{"formula": "Ni3Ge3V2O12", "sg": "I212121", "xc": "r2SCAN+U", "remark": "the magnetic order is undecided", "highest magnetic moment on any atom [μB]": 1.69, "saturation magnetic polarisation J_s [T]": 0.11, "energetic preference for ferromagnetism over the lowest-lying alternative ordering [meV per magnetic atom]": -14}
{"formula": "MoMn3CoN5", "sg": "Pnma", "xc": "DFT (r2SCAN)", "highest magnetic moment on any atom [μB]": 3.30, "saturation magnetic polarisation J_s [T]": 0.00, "magnitude of the spin polarization at the Fermi level [%]": 0.00, "energetic preference for ferromagnetism over the lowest-lying alternative ordering [meV per magnetic atom]": -102}
{"formula": "LiB24N24", "sg": "P-31m", "xc": "r2SCAN+D4", "remark": "the magnetic order is undecided", "highest magnetic moment on any atom [μB]": 0.08, "saturation magnetic polarisation J_s [T]": 0.03}
{"formula": "Ca2Fe2O5", "sg": "P-3m1", "xc": "r2SCAN+U", "highest magnetic moment on any atom [μB]": 3.70, "saturation magnetic polarisation J_s [T]": 0.00, "energetic preference for ferromagnetism over the lowest-lying alternative ordering [meV per magnetic atom]": -118, "measured": "Ca2Fe2O5 (Pnma): ordered moment 4.5 μB (for Fe, 4.2 K)"}